First-principles data

Crystal	System	Method	Remark	Result
a free-standing (201) film of 3 cation layers cut from antipolar orthorhombic (Pbca) Hf0.5Zr0.5O2	indexed on a 10.0 × 5.2 × 5.1 Å cell, Hf and Zr in alternate planes, bare	r2SCAN+rVV10	not checked against measurements; the film left that phase as it relaxed, and what it became depends on the search	average metal–oxygen bond distance for O bonded to 2 cations on the side with the higher vacuum level 2.03 Å; mean Bader charge on O atoms coordinated to 2 cations on the higher-vacuum-level face -1.29 e; average metal–oxygen bond distance for O bonded to 3 cations on the side with the higher vacuum level 2.14 Å; mean Bader charge on O atoms coordinated to 3 cations on the higher-vacuum-level face -1.29 e
a free-standing (100) film of 6 cation layers cut from antipolar orthorhombic (Pbca) ZrO2	indexed on a 10.1 × 5.3 × 5.1 Å cell, 2×1 cell, bare	r2SCAN+rVV10	not checked against measurements	average bond length d_avg of surface O coordinated to 2 metal atoms 1.99 Å; mean QTAIM charge of surface O with 2 nearest-neighbour cations -1.24 e; average bond length d_avg of surface O coordinated to 4 metal atoms 2.25 Å; mean QTAIM charge of surface O with 4 nearest-neighbour cations -1.37 e
free-standing (211) slab of antipolar orthorhombic (Pbca) HfO2 with 5 cation layers	hkl relative to a 10.0 Å × 5.2 Å × 5.0 Å cell, unpassivated	r2SCAN+rVV10	not checked against measurements	average bond length d_avg of surface O coordinated to 2 metal atoms 1.98 Å; mean QTAIM charge of surface O with 2 nearest-neighbour cations -1.26 e; average bond length d_avg of surface O coordinated to 3 metal atoms 2.15 Å; mean QTAIM charge of surface O with 3 nearest-neighbour cations -1.34 e; average bond length d_avg of surface O coordinated to 4 metal atoms 2.17 Å; mean QTAIM charge of surface O with 4 nearest-neighbour cations -1.34 e